Ir4Sb4Se3S [R3] by HSE06 => lowest optical phonon frequency at Γ (imaginary shown as negative) 106.0 1/cm
AgSF6 [Fm-3m] by PBEsol => lowest optical phonon frequency at Γ (imaginary shown as negative) 27.64 1/cm
PbSrSO6 [P312], on the lattice of CaPbSO6 by WC => lowest optical phonon frequency at Γ (imaginary shown as negative) -63.21 1/cm
LuAg3Br6 [R3] by r2SCAN => lowest optical phonon frequency at Γ (imaginary shown as negative) 32.71 1/cm, one-third of the trace of the high-frequency dielectric tensor 4.209, zero-frequency electronic refractive index (directional average) 2.052, refractive index difference n_e − n_o -0.004